First-principles data

compound & space group & theory & remark & ΔE_f [eV per atom] \\
\hline
Sr2TiPbO6 & Fm-3m & MACE-MPA-0 (machine-learned potential) & - & -2.5 \\
SnWS2Se2 & P3m1 & MACE-MPA-0 (machine-learned potential) & doubtful: it includes the strain energy of another functional's geometry & -0.3 \\
InGaO3 & R3c & r²SCAN+rVV10 & doubtful: it includes the strain energy of another functional's geometry & -2.0 \\
TlGaTe2 & P-6m2 & PBE+D3 & doubtful: it includes the strain energy of another functional's geometry & -0.2 \\